DFT results

We ran TASK on HfSiO4 [I41/amd] (+2% biaxial strain in the (110) plane) and found that its calculated smallest direct gap is 7.080 eV.
We ran evGW0@r²SCAN on Cs4HgP2 [R-3m] and found that its calculated smallest direct gap is 1.914 eV.
We ran DD-RSH-CAM on thallium hexafluorophosphate [R-3m] and found that its calculated smallest direct gap is 10.09 eV.
We ran HSE06+D3(BJ) on ZnAsS3 [C2/m] and found that its calculated smallest direct gap is 2.803 eV, its hole mass (harmonic mean over directions) is 0.639 m_e, its shear modulus (Hill average) is 23.66 GPa, its Young's modulus (Hill average) is 59.30 GPa and its Poisson's ratio (Hill average) is 0.253.
When Sn5SSe3Te [R3m] (+1.5% uniaxial strain along [0001]) is calculated with HSE06, the calculated smallest direct gap is 0.376 eV, the energy relative to the unstrained cell is 0.527 meV/atom and the uniaxial stress, positive in tension is 0.366 GPa.
We ran HSE06 on SrMgO2 [P3121] and found that its calculated smallest direct gap is 4.968 eV, its shear modulus (Hill average) is 42.73 GPa, its Young's modulus (Hill average) is 111.4 GPa, its elastic constant C11 is 159.9 GPa, its elastic constant C12 is 77.47 GPa and its elastic constant C13 is 57.37 GPa.
When HgIn2PbBr4 [C2/m] is calculated with HISS+SOC, the calculated smallest direct gap is 2.111 eV.
We ran HSE06 on ordered Rb2S0.5Se0.5 [P4/mmm] (-0.5% biaxial strain in the (001) plane) and found that its calculated smallest direct gap is 2.793 eV, its energy relative to the unstrained cell is -0.462 meV/atom and its mean in-plane stress, positive in tension is -0.176 GPa.
We ran HSE06 on calcium indium sulfide [Cccm] and found that its calculated smallest direct gap is 3.266 eV. Measurements on CaIn2S4 (Fd-3m) find an optical gap of 2.03 eV (powder, direct, hydrothermal microspheres, UV-Vis DRS Tauc plot).
When SnSiO4 [Cmmm] (+4.5% shear strain between [001] and [010]) is calculated with r²SCANh, the calculated smallest direct gap is 3.914 eV.
We ran LDA on RbAlTe2 [I4/mcm] (on the lattice of KAlTe2) and found that its calculated smallest direct gap is 1.837 eV.
We ran HISS on Cu2CdSnSeTe3 [Cm] (+1.5% uniaxial strain along [010]) and found that its calculated smallest direct gap is 1.059 eV, its energy relative to the unstrained cell is 1.246 meV/atom and its uniaxial stress, positive in tension is 0.931 GPa.